{"formula": "CuPt-ordered Ga0.5Al0.5As", "case": "temperature: 300, carriers: electrons, doping: 19", "xc": "DFT-r2SCAN", "polar phonon's effective energy [meV]": 40, "longitudinal modulus, as AMSET was given it [GPa]": 136}
{"formula": "Ag2CdSiS4", "sg": "I-42m", "case": "temperature: 300, carriers: electrons, doping: 19", "xc": "DFT-r2SCAN", "polar phonon's effective energy [meV]": 29, "longitudinal modulus, as AMSET was given it [GPa]": 86}
{"formula": "ordered CdSn0.5Ge0.5P2", "sg": "I-4", "case": "temperature: 300, carriers: electrons, doping: 19", "xc": "DFT-r2SCAN", "polar phonon's effective energy [meV]": 37, "longitudinal modulus, as AMSET was given it [GPa]": 116}